When Ti solute at the Σ13 (510)/[001] symmetrical tilt grain boundary of fcc Al (areal solute density 1/1.22 nm⁻²) is calculated with r²SCAN (remark: not checked against measurements; may depend on the cell's size), the free-surface segregation energy from a substitutional site in bulk Al (negative if bound) (solute at its most stable site on either fracture surface) is 0.13 eV.